Simulation summary

| Formula | Space group | Case | measured | Functional | Remark | Result |
|---|---|---|---|---|---|---|
| VSe2 | R-3m | - | - | r2SCAN+D3(BJ) | - | lattice constant a 3.390 Å; lattice constant c 18.76 Å; density 5.573 g/cm³; mean distance to the nearest neighbour 2.489 Å; mean distance from Se to its 3 nearest neighbours 2.489 Å |
| beryllium zinc selenide BeZnSe<sub>2</sub> | P-4m2 | - | - | r2SCAN+D3(BJ) | - | static dielectric constant 8 |
| Ti3HfAl2C2 | P3m1 | - | - | DFT (PBEsol) | without LO-TO splitting | highest zone-center phonon 650 cm-1 |
| WGa2 | Cmcm | - | - | HSE12s | - | elastic Debye temperature 424.4 K |
| gallium aluminum nitride GaAl<sub>3</sub>N<sub>4</sub> | P3m1 | - | - | PBEsol on HSE06 bands + SOC | - | hole mobility at 300 K (in the basal plane) 37.68 cm²/(V s); hole mobility at 300 K (along c) 0.364 cm²/(V s); hole mobility at 300 K (along the stress) 0.364 cm²/(V s); hole mobility at 300 K (across the stress, on average) 37.68 cm²/(V s) |
| h-MgO | P6<sub>3</sub>/mmc | at 8 GPa | MgO (periclase, Fm-3m) at ambient pressure: density = 3.58 g/cm³ (298 K) | DFT (r2SCAN) | - | lattice constant a 3.418 Å; lattice constant c 4.110 Å; density 3.219 g/cm³; mean distance to the nearest neighbour 1.973 Å; shortest distance from O to its first shell of neighbours 1.973 Å; longest distance from O to its first shell of neighbours 2.055 Å |
| Sb<sub>4</sub>O<sub>2</sub>S<sub>2</sub>TeSe | Cm | +2% uniaxial strain along [010], other dimensions held | - | rVV10 | without LO-TO splitting | highest zone-center phonon 533 cm-1 |
| InSb | P21/m | - | - | BEEF-vdW | - | mean Fermi velocity 9.049 10⁵ m/s |
| Mo<sub>2</sub>CSi | Imm2 | - | - | PET-MAD-S 1.6 (machine-learned potential) | - | volume 12 Å³/atom |
| intermetallic BaSrLa<sub>2</sub>Pt<sub>8</sub> | Immm | on the lattice of BaSrLa2Au8 | - | r2SCAN+SOC | - | density of states within about 0.4 eV of the Fermi level 0.558 states/eV per atom |
| hafnium molybdenum oxide HfMo<sub>2</sub>O<sub>8</sub> | P-3m1 | -3.6% biaxial strain in the (0001) plane | - | DFT (PBEsol) | - | calculated smallest direct gap 3.336 eV |
| Lu<sub>2</sub>AsTe | R3m | - | - | hybrid DFT (HSE06) | doubtful: it includes the strain energy of another functional's geometry | formation energy -1.5 eV/atom |
| intermetallic CaSn<sub>2</sub> | P-3m1 | +1.5% uniaxial strain along [11-20] | - | PET-OMat-S (machine-learned potential) | without LO-TO splitting | highest zone-center phonon 149 cm-1 |
| intermetallic ZrMnPt | P4/nmm | - | - | DFT (PBEsol) | not the ground state | calculated band gap 0.0 eV |
| barium gold oxide BaAuO<sub>2</sub> | C2/m | - | - | r2SCAN-L | - | volume 18 Å³/atom |
| Ba<sub>4</sub>BiTeSBr | I-4m2 | - | - | rev-vdW-DF2 | - | volume 41 Å³/atom |
| B<sub>6</sub>C | R-3m | - | - | AM05 | - | calculated band gap 0.0 eV |
| barium magnesium chloride Ba<sub>2</sub>MgCl<sub>6</sub> | P-62m | - | - | r2SCAN+D3(BJ) | - | volume 25 Å³/atom |
| cesium rubidium telluride CsRb<sub>3</sub>Te<sub>2</sub> | P-4m2 | - | - | DFT (PBEsol) | - | calculated smallest direct gap 1.868 eV |
| intermetallic Nb<sub>3</sub>MoRu<sub>2</sub> | P4/mmm | - | - | DFT (r2SCAN) | doubtful | density of states within about 0.2 eV of the Fermi level 0.703 states/eV per atom |
| Ga3Al4P7 | R3m | - | - | DFT (r2SCAN) | - | calculated band gap 1.8 eV |
| T′-La<sub>2</sub>CuO<sub>4</sub> | I4/mmm | -0.75% biaxial strain in the (100) plane | - | hybrid DFT (HSE06) | - | density of states within about 0.2 eV of the Fermi level 0.085 states/eV per atom; energy relative to the unstrained cell 1.082 meV/atom; mean in-plane stress, positive in tension -1.605 GPa |
| L12 Co<sub>3</sub>Pt | - | - | - | MACE-MPA-0 (machine-learned potential) | - | longitudinal speed of sound in a polycrystal 5.423 km/s; transverse speed of sound in a polycrystal 3.030 km/s; elastic Debye temperature 435.4 K |
| gallium vanadium oxide GaVO<sub>4</sub> | Fd-3m | - | - | DFT (PBEsol) | - | lowest optical phonon at the zone centre (negative if imaginary) 109.6 cm⁻¹; mean electronic relative permittivity 4.734; long-wavelength refractive index (mean over directions) 2.176; birefringence (extraordinary less ordinary index) 0.000 |